First-principles data

the Wulff shape of non-polar orthorhombic (Pbcn) Hf0.5Zr0.5O2 (with water at a chemical potential of -1.0 eV from a free molecule's energy at 0 K, built from the faces (001), (010), (011), (100), (101), (110), (111)) was studied in r²SCAN+rVV10 (remark: not checked against measurements), where its area share of the (101) faces equals 0.0 %.